Crystal	Case	Theory	Remark	Result
acidic hydrolysis of the Si-Si bond of SiH2(SiH3)-SiH3 (Si cluster model) by H3O⁺(aq)	3 further explicit waters, etchant at 1 mol/L, direct path with no adduct	ωB97M-V/SMD//B3LYP-D4	this method missed its lab check; probably too high, as the hydronium must stay beside the bond	free energy of activation ΔG_act (25 °C, max. rise from reactants or any prior minimum) 178.2 kJ/mol; log10(k_Eyring/s⁻¹) per bond at 25 °C with 1 mol/L etchant -18.4; log_10 of the per-bond second-order Eyring rate constant (M⁻¹ s⁻¹) at 25 °C in the dilute limit -18.4
reaction of NH3(aq) with the low-k SiOCH model cluster Si(CH3)3-OSiH3 that cleaves the Si–O bond	3 further explicit waters, etchant at 1 mol/L, associative path	PBE0-D3(BJ)/SMD//B3LYP-D4	this method missed its lab check	free energy of activation ΔG_act (25 °C, max. rise from reactants or any prior minimum) 109.8 kJ/mol; log10(k_Eyring/s⁻¹) per bond at 25 °C with 1 mol/L etchant -6.4
oxidation of the Ge-Si bond in the SiGe cluster model GeH2(SiH3)-SiH3 by aqueous peracetic acid	3 further explicit waters, etchant at 1 mol/L, one-step oxidation	PBE0-D3(BJ)/SMD//B3LYP-D4	this method missed its lab check; ωB97M-V's barriers for Ge and SiGe are far above those from measured etch rates	free energy of activation ΔG_act (25 °C, max. rise from reactants or any prior minimum) 98.6 kJ/mol; log10(k_Eyring/s⁻¹) per bond at 25 °C with 1 mol/L etchant -4.5
wet-etch step in which HBr in water breaks the Ga-P bond of the GaP cluster model Ga(OH)2(H2O)-PH2	3 further explicit waters, etchant at 1 mol/L, its parts already together, a path on which the metal first binds the new group	DLPNO-CCSD(T)/CBS//B3LYP-D4 plus ωB97M-V/SMD solvation	this method missed its lab check; the metal has fewer neighbors than in many solids, so may react far more easily than its film; the metal may hold too few waters; ωB97M-V's barriers on metals are below measured ones	free energy of activation ΔG_act (25 °C, max. rise from reactants or any prior minimum) 74.2 kJ/mol; log10 of the per-bond transition state theory rate in s⁻¹ at 25 °C with 1 M preformed etchant complex -0.2
the aqueous cleavage of the Ge-O bond of Ge(GeH3)3-OH (a cluster model of germanium) by H3PO4	3 further explicit waters, etchant at 1 mol/L, associative path	r2SCAN-D4/SMD//B3LYP-D4	this method missed its lab check; rough, as its top isn't a saddle	free energy of activation ΔG_act (25 °C, max. rise from reactants or any prior minimum) 54.2 kJ/mol; log10(k_Eyring/s⁻¹) per bond at 25 °C with 1 mol/L etchant 3.3
aqueous oxidation of the Si-Si bond of SiHF-Si on an edge of a ten-atom cage cut from silicon and capped with H, as on a (100) face (a cluster model of silicon) by peracetic acid	3 further explicit waters, etchant at 1 mol/L, multistep oxidation	LC-ωPBE-D3(BJ)/SMD//B3LYP-D4	this method missed its lab check; a structure keeps a stray imaginary mode	free energy of activation ΔG_act (25 °C, max. rise from reactants or any prior minimum) 86.8 kJ/mol; log10(k_Eyring/s⁻¹) per bond at 25 °C with 1 mol/L etchant -2.4
aqueous cleavage of the Si-H bond of Si(NH2)3-H (a cluster model of hydrogen-rich nitride or polysilazane) by water	3 further explicit waters, in pure water, associative path	LC-ωPBE-D3(BJ)/SMD//B3LYP-D4	this method missed its lab check; probably overstates the barrier, as another protonated group would leave first	overall free-energy barrier ΔG‡ (25 °C, largest climb from the reactants or any earlier minimum, even an off-pathway one) 92.4 kJ/mol; lg(k/s⁻¹) per bond from Eyring theory in pure H2O at 25 °C -3.4
aqueous cleavage of the Si-Si bond of SiH3-SiH3 (a cluster model of silicon) by OH⁻ with N(CH3)4⁺	3 further explicit waters, etchant at 1 mol/L, its parts already together, associative path	LC-ωPBE-D3(BJ)/SMD//B3LYP-D4	this method missed its lab check	free energy of activation ΔG_act (25 °C, max. rise from reactants or any prior minimum) 46.0 kJ/mol; log10 of the per-bond transition state theory rate in s⁻¹ at 25 °C with 1 M preformed etchant complex 4.7
F⁻ attack on a GeCl3-OGeH3 cluster representing GeO2 with Ge–O bond rupture in aqueous medium	3 further explicit waters, etchant at 1 mol/L, associative path	LC-ωPBE-D3(BJ)/SMD//B3LYP-D4	this method missed its lab check; rough, as its top isn't a saddle	free energy of activation ΔG_act (25 °C, max. rise from reactants or any prior minimum) 44.2 kJ/mol; log10(k_Eyring/s⁻¹) per bond at 25 °C with 1 mol/L etchant 5.1
aqueous acid attack by H3O⁺ on cluster-modeled Ta2O5 (TaO(OH)2-OTaO(OH)2) with hydrolytic Ta-O bond rupture	4 further explicit waters, etchant at 1 mol/L, hydrolysis	r2SCAN-D4/SMD//B3LYP-D4	this method missed its lab check; the metal has fewer neighbors than in many solids, so may react far more easily than its film; the metal may hold too few waters; ωB97M-V's barriers on metals are below measured ones; forms with a further bridge, which can be much lower, were left out	free energy of activation ΔG_act (25 °C, max. rise from reactants or any prior minimum) 65.1 kJ/mol; log10(k_Eyring/s⁻¹) per bond at 25 °C with 1 mol/L etchant 1.4
the aqueous oxidation of the Ge-Si bond of Ge(OSiH3)(SiH3)2-SiH3 (a cluster model of SiGe under its native oxide) by H2O2	3 further explicit waters, etchant at 1 mol/L, an alternative to the lowest path found, multistep oxidation	ωB97M-V/C-PCM//B3LYP-D4	this method missed its lab check; ωB97M-V's barriers for Ge and SiGe are far above those from measured etch rates	free energy of activation ΔG_act (25 °C, max. rise from reactants or any prior minimum) 105.8 kJ/mol
aqueous cleavage of the Ge-Ge bond of Ge(GeH3)(OH)2-GeH3 (a cluster model of germanium) by two HF	3 further explicit waters, etchant at 1 mol/L, its parts already together, an alternative to the lowest path found, direct path with no adduct	ωB97M-V/SMD//B3LYP-D4	this method missed its lab check; ωB97M-V's barriers for Ge and SiGe are far above those from measured etch rates	free energy of activation ΔG_act (25 °C, max. rise from reactants or any prior minimum) 147.0 kJ/mol